Simulation summary

Task: estimate the HSE06 on r2SCAN geometries result for an O atom (bonded to 1 In and 2 Zn at 1.83 to 2.03 Å) in amorphous InGaZnO4 of low density (4.75 g/cm³) (defect-free, quenched sample 2) (remark: such values missed their lab check; a learned potential made the glass).
Answer: C_Q(¹⁷O) 5.52 MHz